Compound & Space group & System & Method & Remark & Result \\
\hline
cubic VMnAl2 & F-43m & - & r2SCAN+SOC & - & computed band gap E_g 0.3 eV \\
orthorhombic MoP2 (molybdenum diphosphide) & Cmc21 & (100) in-plane biaxial strain of -1% & PET-MAD-S 1.6 (machine-learned potential) & - & wavenumber of the lowest-lying optical phonon at the Brillouin zone centre (negative if imaginary) 201.2 cm-1 \\
rhombohedral B4PAs2Sb & R3m & - & DFT-LDA & - & average volume per atom 14 Å³/atom \\
tetragonal BSi2As & I-42d & - & TPSSh & - & average volume per atom 16 Å³/atom \\
monoclinic CdTa2O6 (cadmium metatantalate) & C2/m & - & PET-OMAD-S (machine-learned potential) & - & bulk modulus B 114 GPa \\
WNi3Pt & Cm & - & PET-OMat-S (machine-learned potential) & - & bulk modulus B 235 GPa \\
hexagonal tungsten carbide & - & (11-20) in-plane biaxial strain of -3% & r²SCAN & - & perpendicular strain ε_⊥ along the (11-20) normal 1.939 % \\
hexagonal VW2N3 & P-62c & - & vdW-DF-cx & doubtful: it includes the strain energy of another functional's geometry & formation energy from the elements -0.9 eV atom⁻¹ \\
Y2Na2S2TeSe & Amm2 & - & GGA-PBEsol & - & average volume per atom 24 Å³/atom \\
monoclinic Te5Se3O16 & Pm & - & r2SCAN+D4 & doubtful & directionally averaged hole effective mass (harmonic mean) 1.212 m₀ \\
KGeSb & R3m & - & SG4 & doubtful & electron band mass 0.25 m₀ \\
orthorhombic Zn2ZrO4 & Imma & - & vdW-DF & - & formation energy from the elements -2.6 eV atom⁻¹ \\